First-principles data

## WCl6 (space group R-3), at 4 GPa
rVV10 results
lowest ω$_{opt}$(Γ) (< 0 if imaginary): 103.1 cm^-1